Simulation summary

[BEEF-vdW] Co5 Mn6 Ni1(001) slab (space group Immm), 12.0 Å film: WF = 4.75 eV